DFT results

crystal & symmetry & theory & modulus of elasticity in shear [GPa] & Young modulus [GPa] \\
\hline
melilite-type Ca2ZnGe2O7 & - & r2SCAN meta-GGA & 18 & 51 \\
BiNiIO6 & P312 & r²SCAN+U & 60 & 158 \\
Hg2Cd2ZnSe5 & I-4m2 & r²SCAN+rVV10 & 15 & 42 \\
clinopyroxene magnesium metagermanate & C2/c & r²SCAN+rVV10 & 75 & 190 \\
Ag2GeTeS2 & Cc & r2SCAN meta-GGA & 13 & 37 \\
Cr3SiB4 & Pmmm & r2SCAN meta-GGA & 173 & 429 \\
Ta2Ge & Pnma & r2SCAN meta-GGA & 108 & 278 \\
KTbZnTe3 & Cmcm & r²SCAN+rVV10 & 11 & 28 \\
RbIn3S5 & P2/m & r²SCAN+rVV10 & 20 & 52 \\
ScHf & P-6m2 & r2SCAN meta-GGA & 51 & 127 \\
LaTb2Se4 & Cmcm & r²SCAN+rVV10 & 32 & 84 \\
Si2TeSe2 & Cc & r²SCAN+rVV10 & 6 & 16 \\